Formula	Symmetry	System	Theory	Remark	ΔH_f [eV/atom]
Pt3Ge0.25Ga0.75	I4/mcm	chemically disordered alloy	r2SCAN meta-GGA	-	-0.44
Ta0.25Au0.75	Im-3m	random alloy	r2SCAN meta-GGA	The cell didn't keep the structure that is given, since its atoms lie 0.41 Å (rms) from their sites and it was strained by 12%, so its values are those of a distorted form	0.02
Sr5V3O12F	P63/m	-	r2SCAN meta-GGA	-	-3.23
BaSi4O9	P321	-	r2SCAN meta-GGA	-	-3.08
Hf0.63Zr0.37Se2	P-3m1	chemically disordered alloy	r2SCAN+rVV10	-	-1.55
ZnSn0.375Si0.625As2	I-42d	chemically disordered alloy	r2SCAN+rVV10	-	-0.25
Pb0.75Rh0.25O2	P42/mnm	chemically disordered alloy	r2SCAN meta-GGA	-	-0.92
La2AcHg	P4/mmm	-	r2SCAN meta-GGA	-	-0.29
Ba6PdP	C2/m	-	r2SCAN+rVV10	-	-0.49
Y6C2O	C2/m	-	r2SCAN+rVV10	-	-0.98
Ga0.969B0.031P	F-43m	random alloy	r2SCAN meta-GGA	-	-0.51
Y1.25Er3.75Si3	P63/mcm	chemically disordered alloy	r2SCAN meta-GGA	-	-0.79